Simulation summary

We ran TASK on neutral interstitial B in Sr3Ta4O12 in Im-3 (38-atom cell) and found that its density of states within about 0.4 eV of the Fermi energy is 0.152 states/eV per atom.
When an As-for-S substitution (next to 6 Pb) in Pb6SnS7 in R-3 (1 in 28) is calculated with r2SCAN meta-GGA, the cell parameter a is 11.13 angstrom, the lattice constant c is 10.29 angstrom, the average distance from the dopant site to its 6 nearest neighbors is 2.937 angstrom and the change in average atomic volume is -0.379 %.
We ran rev-vdW-DF2 on a (001)-oriented surface of LuBiO4 in P2/c (10.8 Å film) and found that its ionization energy is 7.49 eV.
When a (101)-oriented surface of TiAu2 in I4/mmm (6.3 Å film) is calculated with vdW-DF2, the workfunction is 4.62 eV.
When a Si-for-Mg substitution in ilmenite-type MgGeO3 (1 in 8) is calculated with HSE06 hybrid DFT, the cell parameter a is 4.931 angstrom, the lattice constant c is 14.16 angstrom, the average distance from the dopant site to its 6 nearest neighbors is 2.261 angstrom and the change in average atomic volume is 2.728 %.
When a (110)-oriented surface of Mg4MnPd5 in P4/mmm (6.4 Å film) is calculated with HSE12s (remark: not the ground state), the spin polarization P close to the Fermi level is -2.18 % and the max. atomic spin moment ms is 4.645 μ_B.
When the (101) surface of AuAlS2 in P42/m (12.5 Å film) is calculated with HSE06 hybrid DFT, the conduction band minimum below the vacuum level is 3.16 eV.
We ran HSE06 hybrid DFT on the (110) surface of MgIrRhAl in F-43m (10.7 Å film) (remark: doubtful) and found that its density of states within about 0.2 eV of the Fermi energy is 0.309 states/eV per atom.
When a Si-for-Ga substitution (site 2 of 5) in In3Ga5P8 in Cm (1 in 15) is calculated with r2SCAN meta-GGA, the cell parameter a is 6.904 angstrom, the b is 3.977 angstrom, the lattice constant c is 26.05 angstrom, the average distance from the dopant site to its 4 nearest neighbors is 2.314 angstrom and the change in average atomic volume is -0.019 %.
When Re substituting for Ga in alpha-Ga2O3 in R-3c (1 in 16) is calculated with rMS-RPBEl, the net spin magnetic moment per cell is 2.075 μ_B.
When a Pd-for-Cu substitution in AgCu2PS4 in Pmn2_1 (1 in 8) is calculated with r²SCAN+rVV10, the net spin magnetic moment per cell is 1 μ_B and the max. atomic spin moment ms is 0.434 μ_B.
We ran r2SCAN meta-GGA on Fe5Co2Pd2Ni in P4/mmm and found that its density of states within about 0.4 eV of the Fermi energy is 0.625 states/eV per atom, its spin polarization P close to the Fermi level is -60.49 %, its G_VRH is 78.05 GPa, its E_Hill is 204.6 GPa, its elastic modulus C11 is 278.7 GPa and its elastic modulus C12 is 96.72 GPa.
We ran DFT (PBEsol) on Fe4Pt2Ni in I4mm and found that its density of states within about 0.4 eV of the Fermi energy is 1.038 states/eV per atom, its spin polarization P close to the Fermi level is -8.51 % and its max. atomic spin moment ms is 2.735 μ_B.
When neutral Ta on the Fe site in TaFeAs in Pnma (24-atom cell, from the pure elements) is calculated with r2SCAN meta-GGA, the formation energy is 1.57 eV.
We ran PET-OMAD-S (machine-learned potential) on BaRh2In in R-3m and found that its ΔEf is -0.27 eV per atom.
When neutral Ti on the Zn site (next to 3 Ti and 8 Zn) in TiZn6 in R-3m (28-atom cell) is calculated with DFT-LDA, the density of states within about 0.4 eV of the Fermi energy is 0.488 states/eV per atom.
We ran AM05 on C substituting for N in Zr3AlN2 in P63/mmc (1 in 12) and found that its density of states within about 0.4 eV of the Fermi energy is 0.451 states/eV per atom.
We ran rVV10 on neutral interstitial Te in TeSe2 in C2 (24-atom cell, Te-rich) and found that its formation energy is 2.23 eV.
When a slab cut parallel to the (001) plane of Ni8Ga2Sb (about 11 Å thick (on the ordered crystal's own axes), with Pt for the outermost Ni) is calculated with r2SCAN meta-GGA, the workfunction is 4.88 eV.
When CuCo3Al2 in P4/mmm is calculated with optB86b-vdW, the density of states within about 0.4 eV of the Fermi energy is 0.943 states/eV per atom, the spin polarization P close to the Fermi level is -24.90 % and the max. atomic spin moment ms is 0.432 μ_B.
When a (110)-oriented surface of Fe5CoPt4 in Pmmm (4.3 Å film) is calculated with HSE06 hybrid DFT, the theoretical band gap is 0.00 eV.
We ran HSEsol on a slab cut parallel to the (10-10) plane of Li3YAs2 (about 11 Å thick (on the ordered crystal's own axes)) and found that its conduction band minimum below the vacuum level is 3.56 eV.
When a (100)-oriented surface of YScSb2 in Pmmn (8.4 Å film) is calculated with DFT-LDA, the density of states within about 0.2 eV of the Fermi energy is 0.295 states/eV per atom.
When a Mn-for-Ir substitution in La5Ir2O12 in C2/m (1 in 4) is calculated with r2SCAN meta-GGA (remark: doubtful: the cells may be in different spin or electronic states, so their differences needn't come from the stated change), the ΔE_sub is -4.00 eV.
We ran r2SCAN meta-GGA on a (11-20)-oriented surface of RuCu in P-6m2 (3.9 Å film) and found that its mean nearest-neighbor separation is 2.428 angstrom, its slab thickness d between the centres of the outermost atoms is 2.439 angstrom and its min. internuclear distance is 2.316 angstrom.
We ran r2SCAN meta-GGA on Lu6In2S7O5 in P1 and found that its ΔEf is -2.39 eV per atom.
When a (001)-oriented surface of CaCoF4 in I4_1/a (8.2 Å film) is calculated with DFT-LDA, the conduction band minimum below the vacuum level is 4.97 eV.
When the (010) surface of MgMnBi2S4Cl2 in C2/m (7.7 Å film) is calculated with r²SCAN+rVV10 (remark: not the ground state), the max. atomic spin moment ms is 4.450 μ_B.
When a Cd-for-Al substitution in Ru2IrCuAl4 in P4/mmm (1 in 16) is calculated with DFT (PBEsol), the density of states within about 0.4 eV of the Fermi energy is 0.362 states/eV per atom.
When a neutral Rh vacancy in a sheet of RhTeBr (36-atom cell) is calculated with HSE06 hybrid DFT (remark: doubtful), the workfunction is 5.85 eV.
We ran PET-OMat-S (machine-learned potential) on a (100)-oriented surface of HfNiSi3 in Cmmm (7.7 Å film) and found that its surface formation energy is 1.37 J m-2.
We ran rev-vdW-DF2 on a neutral Hg vacancy (next to 4 S) in Hg3Zn5S4Te4 in Pm (32-atom cell, from the pure elements) (remark: doubtful: it includes the strain energy of another functional's geometry) and found that its formation energy is 1.29 eV.